Computed values

Crystal; Case; Theory; Remark; Transition-state energy referenced to the vapor-phase reactant [eV]
decomposition of surface-bound NH3 to surface-bound NH2 and H on Mo(110) with 6.2 coadsorbed I atoms per nm²; supercell area of 1.12 nm²; optB88-vdW//rev-vdW-DF2; "the same calculation in rev-vdW-DF2 missed its lab check on clean surfaces' barriers; any barrier to entering the layer is left out"; 0.16
the reaction Rh(acac)(cod)* → Rh(acac)* + cod* on Rh(111) precovered with 23.5 B per nm²; 1.57 nm² cell, acac: acetylacetonate, cod: 1,5-cyclooctadiene; r2SCAN+rVV10//rev-vdW-DF2; "the same calculation in rev-vdW-DF2 missed its lab check on clean surfaces' barriers; the layer has a lower arrangement that the search missed; the barrier may be far too high, as the path may not begin at the reactant's lowest pose; the surface itself rearranges; the layer rearranges into a higher form than its reference, and a lower one may exist; the search may have missed a lower arrangement of the layer; the path may rise further; only an estimate, as no saddle converged; the slab's lower magnetic state isn't used"; -2.07
reaction Ir(cod)(Cp)* → Ir(cyclo[CCHCHCHCH])(cod)* + H* on Ir(211) precovered with 7.7 CO per nm²; 1.82 nm² cell, cod: 1,5-cyclooctadiene; optB88-vdW//rev-vdW-DF2; "the same calculation in rev-vdW-DF2 missed its lab check on clean surfaces' barriers; the saddle has no imaginary mode on a rigid slab; the barrier may be too low, as DFT didn't follow the whole path; any barrier to entering the layer is left out"; -1.01
reaction BH3* → BH2* + H* on Ru(0001) precovered with 1.3 hfac per nm²; 1.59 nm² cell, hfac: hexafluoroacetylacetonate; rev-vdW-DF2; "this method missed its lab check on clean surfaces' barriers; any barrier to entering the layer is left out"; -2.75